Simulation summary

CuErPbSe3 (space group Pnma, #62); DFT (r2SCAN); electron occupation of the 4p subshell per selenium atom: 4.7; normalized first moment of the occupied Se 4p projected density of states about the VBM: -2.82 eV
La6CoPd3 (space group P21/c); DFT (r2SCAN); electron occupation of the 5d subshell per lanthanum atom: 2.1; EF-referenced center of mass of the occupied La 5d partial DOS: -1.76 eV; electron occupation of the 4f subshell per lanthanum atom: 0.2; EF-referenced center of mass of the occupied La 4f partial DOS: -1.85 eV; electron occupation of the 3d subshell per cobalt atom: 7.9; EF-referenced center of mass of the occupied Co 3d partial DOS: -1.84 eV
AuCIrY2 (space group P4/mmm, #123); DFT (r2SCAN); electron occupation of the 2p subshell per carbon atom: 3.4; EF-referenced center of mass of the occupied C 2p partial DOS: -4.21 eV
Nb2TaW3 (space group P4/mmm, #123); DFT (r2SCAN); electron occupation of the 5d subshell per tantalum atom: 4.0; EF-referenced center of mass of the occupied Ta 5d partial DOS: -2.14 eV; electron occupation of the 4d subshell per niobium atom: 4.3; EF-referenced center of mass of the occupied Nb 4d partial DOS: -2.09 eV; electron occupation of the 5d subshell per tungsten atom: 5.0; EF-referenced center of mass of the occupied W 5d partial DOS: -1.98 eV